At the r2SCAN level, an As-vacancy defect near the interface of pseudomorphically strained In₀.₅Al₀.₅As on In₀.₅Ga₀.₅As(001) (6.6 Å from interface 1 on the In₀.₅Ga₀.₅As side, at a site with 2 Ga and 2 In nearest neighbours) (remark: one site in one model; not converged with the cell's size; the same calculation in HSE06 missed its lab check) shows an effective correlation energy U_eff at charge state 0 of -0.05 eV and an effective correlation energy U_eff at charge state -1 of 0.42 eV.
According to HSE06, a near-interface V_O for SiO₂ on polar 4H-SiC faces, model 3 (2.7 Å into the amorphous SiO₂ from interface 1, the Si face (0001) of 4H-SiC against SiO₂, site bonded to 2 Si) (remark: one site in one model; this method missed its lab check) has an effective correlation energy U_eff at charge state +1 of -1.19 eV.
At the HSE06 level, interstitial O near the interface of amorphous Al2O3 on amorphous SiO2 (0.1 Å into the amorphous SiO2 from interface 2, bonded to 1 Al + 1 O at charge +1, bonded to 3 Al at charge -2) (remark: one site in one model; this method missed its lab check) shows an effective correlation energy U_eff at charge state -1 of -0.70 eV.
According to HISS, a Ge vacancy near the interface of HfO₂/SiO₂ on Si₀.₇₅Ge₀.₂₅(001) pseudomorphically strained to Si (d = 4.5 Å from interface 4 on the Si₀.₇₅Ge₀.₂₅ side, lower Si₀.₇₅Ge₀.₂₅ (001) face contacting SiO₂, 1×Ge + 3×Si coordination) (remark: one site in one model; a nearby site is lower; a lower state of another sort isn't counted; not converged with the cell's size; the same calculation in HSE06 missed its lab check) has an effective correlation energy U_eff at charge state +1 of 0.67 eV, an effective correlation energy U_eff at charge state 0 of 0.23 eV and an effective correlation energy U_eff at charge state -1 of 0.28 eV.
According to r2SCAN, W on Hf's site near the interface of monoclinic HfO2(001) on amorphous SiO2 (interface 2 + 1.1 Å into m-HfO₂, 7 oxygen neighbours) (remark: one site in one model; the same calculation in HSE06 missed its lab check) has an effective correlation energy U_eff at charge state +1 of 0.60 eV and an effective correlation energy U_eff at charge state 0 of 1.33 eV.
According to TASK, V_O near the GeO₂/Ge(001) interface (at a depth of 4.8 Å in amorphous GeO₂ from interface 1, 2-fold coordinated by Ge) (remark: one site in one model; the same calculation in HSE06 missed its lab check) has an effective correlation energy U_eff at charge state 0 of 1.76 eV.
At the r2SCAN level, interstitial H near the a-ZrO₂/a-Al₂O₃ interface (5.8 Å deep in the amorphous ZrO₂ measured from interface #2, number of bonds: 1 to O for charge +1 e, 2 to Zr for charge -1 e) (remark: one site in one model; the H stays a proton, with its electrons on the stack's own atoms; its depth differs with its charge; the same calculation in HSE06 missed its lab check) shows an effective correlation energy U_eff at charge state 0 of -2.00 eV.
At the r2SCAN level, In on Si's site near the interface of amorphous SiO2 on amorphous InGaZnO4 (2.1 Å into the amorphous SiO2 from interface 2, at a site bonded to 4 O) (remark: one site in one model; includes a wider rearrangement of the stack; involves a charge at which the stack's own anions bond to each other; not converged with the cell's size; the same calculation in HSE06 missed its lab check) shows an effective correlation energy U_eff at charge state 0 of -0.28 eV.
According to HISS, an O vacancy near the interface of HfO2 on GaN(0001) (3.7 Å into the amorphous HfO2 from interface 1, the Ga face, (0001), of GaN against HfO2, at a site bonded to 3 Hf) (remark: one site in one model; includes a wider rearrangement of the stack; not converged with the cell's size; a lower structure may be missing; the same calculation in HSE06 missed its lab check) has an effective correlation energy U_eff at charge state +1 of 0.60 eV.
At the DD-PBE0 level, O₂ as a molecular interstitial in an amorphous oxide with cation composition In:Ga = 1:5 (at a void-edge site hosting molecular O₂ (S = 1) at q = 0, neither O coordinated to a metal) (remark: a learned potential made the glass; not checked against measurements, and a related check on crystals missed; one site in one model) shows a correlation energy U of -0.41 eV.
According to HSE06, N_O defect near the interface between amorphous Al₂O₃ and the amorphous InGa₃Zn₂O₈ beneath it (site in the amorphous Al₂O₃ film, 1.8 Å off interface 1, bonds to 2 aluminum and 1 gallium) (remark: one site in one model; includes a wider rearrangement of the stack; not converged with the cell's size; this method missed its lab check) has an effective correlation energy U_eff at charge state +2 of 0.68 eV.
According to HSE06, interstitially incorporated C close to where the Al₂O₃ film meets the 4H-SiC(0001) substrate (interface 2, 4H-SiC(0001̄) (C face) against a-Al₂O₃, site 4.0 Å into the Al₂O₃, nearest neighbours 1 Al + 2 O for charge +2 and 5 Al for charge -4) (remark: one site in one model; includes a wider rearrangement of the stack; not converged with the cell's size; this method missed its lab check) has an effective correlation energy U_eff at charge state +1 of -0.48 eV.
At the HSE06 level, interstitial oxygen in amorphous indium zinc oxide (In:Zn = 1:1) (at a site where it rests at charge 0 as a peroxide ion, with O bonded to Zn at 1.99 Å, Zn at 2.16 Å, In at 2.21 Å, and O bonded to Zn at 2.12 Å, Zn at 2.19 Å, In at 2.30 Å) (remark: a learned potential made the glass; not checked against measurements, and a related check on crystals missed; a single hole may be bound too weakly; one site in one model; includes a lasting rearrangement of the glass) shows a correlation energy U of -0.70 eV.
According to TASK, interstitial O near the interface of amorphous HfO2 on amorphous InGa3Zn2O8 (1.0 Å into the amorphous InGa3Zn2O8 from interface 2, bonded to 1 Hf + 1 In + 2 O at charge +2, bonded to 2 Hf + 1 In at charge -2) (remark: one site in one model; the defect moves or rebonds away from this site; the same calculation in HSE06 missed its lab check) has an effective correlation energy U_eff at charge state 0 of 1.73 eV.
According to TASK, a vacancy on the Ga site near the interface of Si₃N₄ on both polar surfaces of Al₀.₂₅Ga₀.₇₅N (3.2 Å deep in Al₀.₂₅Ga₀.₇₅N, measured from interface 1 (metal-polar (0001) face of Al₀.₂₅Ga₀.₇₅N against Si₃N₄), 4 N neighbours) (remark: one site in one model; a broken-symmetry spin state; the same calculation in HSE06 missed its lab check) has an effective correlation energy U_eff at charge state 0 of 0.80 eV.
According to TASK, V_As near the Al₂O₃/As-terminated In₀.₅Ga₀.₅As(001) interface (1.1 Å into the In0.5Ga0.5As from interface 1, the upper As-terminated (001) face of In0.5Ga0.5As against Al2O3, at a site bonded to 1 Al + 1 Ga + 1 In) (remark: one site in one model; not converged with the cell's size; a charge may be bound only by the small cell; the same calculation in HSE06 missed its lab check) has an effective correlation energy U_eff at charge state +1 of 1.51 eV and an effective correlation energy U_eff at charge state 0 of 0.20 eV.
According to HSE06, V_Si near the interface of HfO₂ over SiO₂ on Si(110) (on the Si side, 6.5 Å from interface 1 (SiO₂ on the top (110) face of Si), site with 4 Si nearest neighbors) (remark: one site in one model; a nearby site is lower; a lower state of another sort isn't counted; a broken-symmetry spin state; this method missed its lab check) has an effective correlation energy U_eff at charge state +1 of 0.36 eV, an effective correlation energy U_eff at charge state 0 of 0.56 eV and an effective correlation energy U_eff at charge state -1 of 0.23 eV.
According to HSE06, interstitial H near the interface of amorphous La2O3 on amorphous HfO2 (5.3 Å into the amorphous La2O3 from interface 2, bonded to 1 La + 1 O at charge +1, bonded to 3 La at charge -1) (remark: one site in one model; includes a wider rearrangement of the stack; the H stays a proton, with its electrons on the stack's own atoms; this method missed its lab check) has an effective correlation energy U_eff at charge state 0 of -2.05 eV.
At the TASK level, interstitial Si near the interface of Si4O5N2 on Si(001) (depth 0.3 Å in amorphous Si₄O₅N₂ measured from interface 1, bonds to 1 N and 3 Si in the +2 charge state and to 1 O and 2 Si in the -2 state) (remark: one site in one model; includes a wider rearrangement of the stack; the defect moves or rebonds away from this site; not converged with the cell's size; the same calculation in HSE06 missed its lab check) shows an effective correlation energy U_eff at charge state +1 of -1.23 eV.
At the r2SCAN level, V_N near the Si₂N₂O/Si(001) interface (at a depth of 3.3 Å in amorphous Si₂N₂O from interface 1, 3-fold coordinated by Si) (remark: one site in one model; the same calculation in HSE06 missed its lab check) shows an effective correlation energy U_eff at charge state 0 of 0.60 eV.
At the r2SCAN level, interstitial O in amorphous In2O3 (at a site where it rests at charge 0 as a peroxide ion, with O bonded to In at 2.15 Å, In at 2.40 Å, and O bonded to In at 2.20 Å, In at 2.23 Å, In at 2.26 Å) (remark: a learned potential made the glass; not checked against measurements, and a related check on crystals missed; a single hole may be bound too weakly; one site in one model; a lower form of another sort isn't counted; the holes would rather be in the valence band) shows a correlation energy U of -0.96 eV.
According to HISS, Ga vacancy near the interface of coherently strained Al₀.₂₅Ga₀.₇₅N on GaN(0001) (depth 1.6 Å in Al₀.₂₅Ga₀.₇₅N from interface 1, GaN Ga-face (0001) contacting Al₀.₂₅Ga₀.₇₅N, bonded to 4 N) (remark: one site in one model; the defect moves or rebonds away from this site; the same calculation in HSE06 missed its lab check) has an effective correlation energy U_eff at charge state +3 of 0.91 eV.
At the r2SCAN level, oxygen interstitial (O_i) in amorphous Ga₂O₃ (site where it relaxes to a peroxide ion at charge 0, O bonded to Ga (2.14, 2.16 Å) and its partner O to Ga (1.84 Å)) (remark: a learned potential made the glass; not checked against measurements, and a related check on crystals missed; a single hole may be bound too weakly; one site in one model; a lower form of another sort isn't counted) shows a correlation energy U of -0.75 eV.
At the TASK level, a near-interfacial O vacancy in the am-Al₂O₃/SnO(001) heterostructure (at a depth of 6.1 Å in amorphous Al₂O₃ from interface 2, 3-fold coordinated by Al) (remark: one site in one model; not converged with the cell's size; a lower structure may be missing; the same calculation in HSE06 missed its lab check) shows an effective correlation energy U_eff at charge state +1 of -1.42 eV.